1. tetragonal TiAuAl (110) surface (I4mm, no. 107), 10.4 Å thick: r2SCAN+rVV10 mean density of states in a window of roughly ±0.2 eV centred on E_F 0.721 states/eV per atom
2. Sc4FeCo3, (100)-oriented slab, thickness ≈ 9 Å, indexed as {110} in the underlying cubic cell, Ru substituted for the outermost Co: HSE06 mean density of states in a window of roughly ±0.2 eV centred on E_F 0.329 states/eV per atom, spin polarization near E_F -12.23 %, maximum local spin moment 2.612 Bohr magnetons